r2SCAN+rVV10 predicts that one He atom in amorphous TiSi2O6 (at one cell's lowest site, centred 2.98 Å from the nearest atom of the undisturbed glass, closest contact He to O 2.98 Å, at rest) (remark: a learned potential made the glass) has a highest harmonic normal-mode frequency of the gas species with the glass network fixed of 120 cm^-1.

r2SCAN with a full core hole gives an O atom (of a hydroxyl; neighbours Ga at 1.87 Å (which has 4 O), Zn at 2.00 Å (4 O); H at 0.966 Å; 0.97 Å from the defect) at interstitial H (charge +1; as a hydroxyl; nearest metals Ga at 2.4 Å, Zn at 2.6 Å, Ga at 3.2 Å, Zn at 3.4 Å and Zn at 3.6 Å) in amorphous Ga-Zn oxide (Ga:Zn = 1:1) (1 eV broadening, energy scale calibrated to ZnO's measured peak) (remark: not checked against measurements; a learned potential made the glass; includes a lasting rearrangement of the glass) an O K-edge XANES peak cross-section (only peak) of 1.60 Mb.

RPBE//rev-vdW-DF2 gives isomerization of cyclic C(CC)CCCHCH(ads) to CHCHC(CC)CC(ads) over Al/Ru-terminated RuAl (110) an activation energy (E_a) relative to the adsorbed reactant state of 1.48 eV.

HSE06 ΔSCF on r2SCAN+rVV10 geometries gives a C atom (in C6H16HfN2; bonded to 3 H and C; C-C 1.53 Å) of the adsorbed product of the step O-H* + O-Hf(NEtMe)3* → (O)2Hf(NEtMe)2* + HNEtMe (earlier: Hf(NEtMe)4 binds at O-H and loses NEtMe as HNEtMe) on monoclinic ZrO2(001) hydroxylated to 7.5 bridged OH groups/nm² (coverage 0.93 × 10¹⁴ cm⁻²) (remark: not checked against measurements; the product may have lower forms) a C 1s XPS chemical shift with respect to C bonded to 3 H and one C in gaseous tetrakis(ethylmethylamido)hafnium of -0.68 eV.